First-principles data

Within DFT-r2SCAN, the (001) surface of Ti-Ta compound TiTa (P4/nmm) (19.3 Å thick) is found to have a work function of 3.26 eV. The (10-10) surface of U4ReOsAl6 (P-3m1) (13.6 Å film) was studied in DFT-r2SCAN (remark: doubtful), where its work function equals 3.70 eV. Within r2SCAN+D3(BJ)-ATM, the (010) surface of ruthenium silver oxide RuAgO₄ (P1̄) (9.6 Å thick) is found to have a work function of 5.61 eV. ordered W₀.₅Mo₀.₅Si (110) (P4mm) (6.7 Å thick) was studied in DFT-PBEsol, where its work function equals 4.57 eV. Within DFT-r2SCAN, the (100) surface of HfCo4As2 (P42/mnm) (7.0 Å film) (remark: doubtful) is found to have a work function of 4.66 eV. The (100) surface of Ca3Cu2Al7 (C2/m) (9.0 Å film) was studied in DFT-HSE06, where its work function equals 3.50 eV. Within DFT-HSE06, the (110) surface of Co2NiGa3 (P4/mmm) (7.9 Å film) (remark: doubtful) is found to have a work function of 4.56 eV. Within DFT-PBEsol, the (010) surface of yttrium ruthenium silicide YRuSi (Pnma) (8.6 Å thick) is found to have a work function of 3.75 eV. The (100) surface of cobalt germanide CoGe₂ (C2/m) (14.4 Å thick) was studied in DFT-PBEsol, where its work function equals 4.74 eV. The (101) surface of Zr-Ru-Fe compound Zr₃RuFe₂ (P4/mmm) (12.0 Å thick) was studied in DFT-PBEsol, where its work function equals 3.76 eV. Within DFT-HSE06, the (100) surface of Ca3Al2Si2 (Immm) (10.2 Å film) is found to have a work function of 3.98 eV. The (001) surface of Ba-Pd-Zn compound BaPdZn₂ (Cmcm) (11.3 Å thick) was studied in DFT (LDA), where its work function equals 3.68 eV. Within DFT-r2SCAN, the (10-10) surface of Ta3V3Rh2 (R32) (8.0 Å film) is found to have a work function of 4.10 eV. Within r2SCAN+SOC, ordered Ba₀.₅Sr₀.₅ (111) (Fd3̄m) (11.0 Å thick) is found to have a work function of 2.50 eV. Within DFT-r2SCAN, a (11-20) film of Yb-Zn-Sn compound YbZnSn (around 9 angstroms thick, outermost tin swapped out for lead) is found to have a work function of 3.84 eV. Within mBEEF, the (110) surface of Mg-La-Al compound MgLa₃Al₂ (P4/mmm) (7.9 Å thick) is found to have a work function of 3.22 eV. Within DFT-PBEsol, Mo₄BSi (110) (P4/mcc) (8.1 Å thick) is found to have a work function of 4.24 eV. The (010) surface of Sr-Au-Ga compound Sr₃Au₂Ga₄ (C2/m) (4.5 Å thick) was studied in DFT-r2SCAN, where its work function equals 2.70 eV. The (100) surface of Mg-Rh-Cu compound Mg₄Rh₃Cu (I4/mmm) (8.7 Å thick) was studied in DFT-PBEsol, where its work function equals 4.11 eV. A (100) film of HfTa2Al2 (about 11 Å thick (on the ordered crystal's own axes), with Ga for the outermost Al) was studied in mBEEF, where its work function equals 4.19 eV. Within DFT-r2SCAN, the (100) surface of palladium gallium arsenide Pd₇GaAs₂ (I4/mmm) (3.9 Å thick) is found to have a work function of 4.75 eV. The (010) surface of Ru-Co-Ni-Al compound Ru₂Co₂NiAl₅ (Amm2) (6.1 Å thick) was studied in DFT-HSE06 (remark: doubtful), where its work function equals 4.74 eV. The (110) surface of Sr-Pt-In compound SrPt₂In₃ (Cmcm) (6.7 Å thick) was studied in SG4, where its work function equals 2.21 eV. FeBa₃Sb₂O₆ (101̄0) (P3̄m1) (15.0 Å thick) was studied in DFT-r2SCAN (remark: not the ground state), where its work function equals 2.87 eV.